diamond cubic Si, Te_Si–C_Si complex / DFT (r2SCAN) / binding energy of the complex (> 0 is attractive) for (C_Si–Te_Si) (q = +1) formed from C_Si (q = 0) + Te_Si (q = +1): 0.54 eV / binding energy of the complex (> 0 is attractive) for (C_Si–Te_Si) (q = 0) formed from C_Si (q = 0) + Te_Si (q = 0): 0.94 eV
alpha-Al2O3 (space group R-3c), Cl on O's site next to a vacancy of Al / hybrid DFT (HSE06) (remark: Cl_O–v_Al(+2) can rearrange into a lower defect; Cl_O–v_Al can rearrange into a lower defect; another spin is within 0.1 eV) / total magnetization for charge state q = +2: 2 μB